{"compound": "Au3Sn2Sb(010) slab", "space_group": "C2/c", "system": "8.5 Å film", "method": "DFT-PBEsol", "electronic DOS in a window of about ±0.2 eV centered on the Fermi energy [states/eV per atom]": 0.445}